Calculations on Li_Ga-In_Ga in wurtzite gallium nitride (charge 0, spin 1, about C1 symmetry, nucleus: Ga with 4 N at 1.92 to 1.95 Å, 1.95 Å from the atom with the most spin) with r2SCAN on HSE06 geometries yield a ⁶⁹Ga nuclear quadrupole coupling eQV_zz/h of 11.3 MHz and a net unpaired spin inside the atomic Voronoi polyhedron of -0.006 electrons.
Calculations on N_O-Mg_Ga in monoclinic gallium oxide (charge +3, spin 1/2, on the O site with 3 Ga at a mean 1.91 Å and the Ga site with 6 O at a mean 2.00 Å, about C1 symmetry, nucleus: Ga with 6 O at 1.89 to 2.25 Å, 3.01 Å from the atom with the most spin) with r2SCAN on HSE06 geometries yield a ⁶⁹Ga nuclear quadrupole coupling eQV_zz/h of 22.6 MHz and a net unpaired spin inside the atomic Voronoi polyhedron of 0.001 electrons.